When a Cl atom (in Cl2Zr; bonded to Zr; one of 2 alike) of the adsorbed product of the step O-H* + O-ZrCl3* → (O)2ZrCl2* + HCl (earlier: ZrCl4 binds at O-H and loses Cl as HCl) on α-cristobalite SiO2(101) slab with single (Q3) silanols at a coverage of 4.9 nm⁻² (adsorption density 0.61 nm⁻²) is calculated with r2SCAN ΔSCF on r2SCAN+rVV10 geometries (remark: not checked against measurements; the product may have lower forms), the Cl 2p3/2 core-level shift (CLS) from the line of Cl bound to Zr in gas-phase ZrCl4 is -1.02 eV, the initial-state component of the Cl 2p3/2 binding energy shift with respect to Cl bound to Zr in gaseous ZrCl4 is -0.49 eV and the final-state term of ΔBE(Cl 2p3/2) vs. gas-phase ZrCl4 (reference Cl bonded to Zr) is -0.53 eV.
When a Cl atom (bonded to B, and to Hf of the surface; Cl-B 1.87 Å, Cl-surface Hf 3.00 Å) of intact adsorbed BCl3 on a-HfO2 (6.7 F/nm²) (adsorption density 0.84 nm⁻²) is calculated with PBEsol ΔSCF on r2SCAN+rVV10 geometries (remark: not checked against measurements; one small patch, and a learned potential made the glass; the surface is metastable, as it has a lower form), the Cl 2p3/2 core-level shift (CLS) from the line of Cl bound to B in gas-phase BCl3 is -2.06 eV.
When a Cl atom (bonded to Si; Cl-Si 2.11 Å; one of 4 alike) of intact adsorbed Si2Cl6 on clean p(2×2)-reconstructed Si0.5Ge0.5(100) surface with asymmetric dimers (adsorption density 0.82 nm⁻²) is calculated with r2SCAN ΔSCF on r2SCAN+rVV10 geometries (remark: not checked against measurements; one random arrangement of the alloy; at best metastable, as a reacted form is lower), the Cl 2p3/2 core-level shift (CLS) from the line of Cl bound to Si in gas-phase Si2Cl6 is -2.44 eV, the initial-state component of the Cl 2p3/2 binding energy shift with respect to Cl bound to Si in gaseous Si2Cl6 is -0.52 eV and the final-state term of ΔBE(Cl 2p3/2) vs. gas-phase Si2Cl6 (reference Cl bonded to Si) is -1.92 eV.
We ran RPBE ΔSCF on r2SCAN+rVV10 geometries on a Cl atom (in Cl2MoO; bonded to Mo) of the adsorbed product of the step MoO2Cl2 → MoOCl2* + O* on clean Ir(111) surface (adsorption density 0.98 nm⁻²) (remark: not checked against measurements; the product may have lower forms) and found that its Cl 2p3/2 binding energy shift relative to Cl bonded to Mo in gas-phase MoO2Cl2 (work function of the adsorbate-free surface added) is -2.84 eV.
When a Cl atom (in Cl4Ta; bonded to Ta, and to Ga of the surface; Cl-Ta 2.40 Å, Cl-surface Ga 2.36 Å; one of 2 alike) of reacted TaCl5 (split into Cl4Ta (on Ga and O) and Cl (on Ga)) on clean (010) surface of β-Ga2O3 (adsorption density 0.73 nm⁻²) is calculated with PBEsol ΔSCF on r2SCAN+rVV10 geometries (remark: not checked against measurements; the surface is metastable, as it has a lower form; other products may be lower), the core-level Cl 2p3/2 binding-energy shift relative to Cl bonded to Ta in gaseous TaCl5, a mean over 5 such atoms is -0.49 eV.
When a Cl atom (bonded to Ta of the surface) of reacted SiH3Cl (split into SiH2 (on N and Ta), H (on Ta) and Cl (on Ta)) on bare cubic TaN(100), distorted (coverage 0.65 per nm²) is calculated with RPBE ΔSCF on r2SCAN+rVV10 geometries (remark: not checked against measurements; the thin slab distorts; the surface is metastable, as it has a lower form; the slab is probably too thin, so it may be 0.4 eV off; other products may be lower), the Cl 2p3/2 binding energy shift relative to Cl bonded to Si in gas-phase SiH3Cl (work function of the adsorbate-free surface added) is -4.61 eV.
When a Cl atom (bonded to Ti of the surface) of reacted WCl5 (split into Cl4W (on Si and Ti) and Cl (on Ti)) on bare TiSi2 (001) substrate (C54 phase) (adsorption density 0.64 nm⁻²) is calculated with r2SCAN ΔSCF on r2SCAN+rVV10 geometries (remark: not checked against measurements; the thin slab distorts; the surface is metastable, as it has a lower form; other products may be lower), the Cl 2p3/2 binding energy shift relative to Cl bonded to H in gas-phase HCl (work function of the adsorbate-free surface added) is -5.57 eV, the Cl 2p3/2 BE shift, initial-state part (adsorbate-free surface WF added, reference: Cl bonded to H in gas-phase HCl) is -1.61 eV and the Cl 2p3/2 BE shift due to final-state effects, referenced to Cl bound to H in HCl vapor (WF of the adsorbate-free surface added to the BE) is -3.96 eV.
We ran PBEsol ΔSCF on r2SCAN+rVV10 geometries on a Cl atom (bonded to Al; accepting an H bond from O; one of 3 alike) of intact adsorbed AlCl3 on β-Si3N4(0001) slab terminated by 6.0 OH and 6.0 NH per square nanometer of surface (adsorption density 0.67 nm⁻²) (remark: not checked against measurements; the surface is metastable, as it has a lower form; a bond of the surface opens) and found that its Cl 2p3/2 core-level shift (CLS) from the line of Cl bound to Al in gas-phase AlCl3 is -1.75 eV.
When a Cl atom (in Cl3Ti; bonded to Ti, and to 2 Zr of the surface) of the adsorbed product of the step TiCl3* → TiCl2* + Cl* (earlier: TiCl4 dissociates at its bond to Cl) on bare monoclinic ZrO2(-111) (coverage 0.75 per nm²) is calculated with PBEsol ΔSCF on r2SCAN+rVV10 geometries (remark: not checked against measurements; the product may have lower forms), the Cl 2p3/2 core-level shift (CLS) from the line of Cl bound to Ti in gas-phase TiCl4 is -2.47 eV.
We ran PBEsol ΔSCF on r2SCAN+rVV10 geometries on a Cl atom (bonded to Ge of the surface; one of 2 alike) of reacted GeCl4 (split into Cl2Ge (on Ge) and 2 × Cl (on Ge)) on clean Ge(100)-p(2×2) with buckled dimers (adsorption density 0.78 nm⁻²) (remark: not checked against measurements; other products may be lower) and found that its Cl 2p3/2 core-level shift (CLS) from the line of Cl bound to Ge in gas-phase GeCl4 is -3.64 eV.
We ran RPBE ΔSCF on r2SCAN+rVV10 geometries on a Cl atom (bonded to Ta; Cl-Ta 2.28 Å; one of 2 alike) of intact adsorbed TaCl5 on clean CoSi2(111) with the surface stacking sequence Si/Co/Si (adsorption density 0.91 nm⁻²) (remark: not checked against measurements; at best metastable, as a reacted form is lower) and found that its ΔEB(Cl 2p3/2) + Φ(adsorbate-free surface), relative to the average over 5 Cl bonded to Ta in gaseous TaCl5 is -2.32 eV.